CsLuTe2 (P63/mmc) was studied in HSE06, where its calculated Eg equals 1.98 eV.

Within r²SCAN, Ba2Sr3Ca9 (Immm) is found to have a calculated Eg of 0.00 eV.